r²SCAN run on Ca2Rh3ZnAs4 (P-4m2) finished: intensity reflection coefficient at 450 nm = 31 %, intensity reflection coefficient at 550 nm = 43 %, intensity reflection coefficient at 633 nm = 53 %, intensity reflection coefficient at 650 nm = 56 %
r²SCAN run on EuIrIn4 (Cmcm) finished: intensity reflection coefficient at 450 nm = 56 %, intensity reflection coefficient at 550 nm = 59 %, intensity reflection coefficient at 633 nm = 59 %, intensity reflection coefficient at 650 nm = 60 %
r²SCAN run on Ba2LaPd9 (R-3m) finished: intensity reflection coefficient at 450 nm = 51 %, intensity reflection coefficient at 550 nm = 53 %, intensity reflection coefficient at 633 nm = 54 %, intensity reflection coefficient at 650 nm = 55 %
r²SCAN run on Sr3Pt4As4 (Immm) finished: intensity reflection coefficient at 450 nm = 34 %, intensity reflection coefficient at 550 nm = 49 %, intensity reflection coefficient at 633 nm = 52 %, intensity reflection coefficient at 650 nm = 53 %
r²SCAN run on SrZr2Pt2 (I4/mmm) finished: intensity reflection coefficient at 450 nm = 44 %, intensity reflection coefficient at 550 nm = 43 %, intensity reflection coefficient at 633 nm = 41 %, intensity reflection coefficient at 650 nm = 40 %
r²SCAN run on La3Ag3In8 (Immm) finished: intensity reflection coefficient at 450 nm = 58 %, intensity reflection coefficient at 550 nm = 59 %, intensity reflection coefficient at 633 nm = 61 %, intensity reflection coefficient at 650 nm = 61 %
r²SCAN run on MgGa2Al2 (I4/mmm) finished: intensity reflection coefficient at 450 nm = 75 %, intensity reflection coefficient at 550 nm = 70 %, intensity reflection coefficient at 633 nm = 56 %, intensity reflection coefficient at 650 nm = 52 %
r²SCAN run on BaScNi4P4 (P4/mmm) finished: intensity reflection coefficient at 450 nm = 47 %, intensity reflection coefficient at 550 nm = 39 %, intensity reflection coefficient at 633 nm = 34 %, intensity reflection coefficient at 650 nm = 36 %
r2SCAN+rVV10 run on CaIn2Bi2 (Cmcm) finished: intensity reflection coefficient at 450 nm = 67 %, intensity reflection coefficient at 550 nm = 71 %, intensity reflection coefficient at 633 nm = 73 %, intensity reflection coefficient at 650 nm = 72 %
r²SCAN run on HfRhSi (Pnma) finished: intensity reflection coefficient at 450 nm = 44 %, intensity reflection coefficient at 550 nm = 50 %, intensity reflection coefficient at 633 nm = 54 %, intensity reflection coefficient at 650 nm = 53 %
r²SCAN run on Mg2Pd2Al3 (C2/m) finished: intensity reflection coefficient at 450 nm = 59 %, intensity reflection coefficient at 550 nm = 61 %, intensity reflection coefficient at 633 nm = 61 %, intensity reflection coefficient at 650 nm = 60 %
r²SCAN run on ZrPd6Zn5 (Cmmm) finished: intensity reflection coefficient at 450 nm = 54 %, intensity reflection coefficient at 550 nm = 55 %, intensity reflection coefficient at 633 nm = 58 %, intensity reflection coefficient at 650 nm = 57 %
r²SCAN run on ordered Zr1.5Ti0.5Cu (P4/mmm) finished: intensity reflection coefficient at 450 nm = 50 %, intensity reflection coefficient at 550 nm = 56 %, intensity reflection coefficient at 633 nm = 60 %, intensity reflection coefficient at 650 nm = 61 %
r²SCAN run on CaPd2Al9 (I4_1/amd) finished: intensity reflection coefficient at 450 nm = 67 %, intensity reflection coefficient at 550 nm = 68 %, intensity reflection coefficient at 633 nm = 70 %, intensity reflection coefficient at 650 nm = 70 %
r²SCAN run on Ca4Au3Sn (Pmm2) finished: intensity reflection coefficient at 450 nm = 47 %, intensity reflection coefficient at 550 nm = 48 %, intensity reflection coefficient at 633 nm = 53 %, intensity reflection coefficient at 650 nm = 53 %
r²SCAN run on Ba2CdGa7 (P-4m2) finished: intensity reflection coefficient at 450 nm = 60 %, intensity reflection coefficient at 550 nm = 57 %, intensity reflection coefficient at 633 nm = 59 %, intensity reflection coefficient at 650 nm = 58 %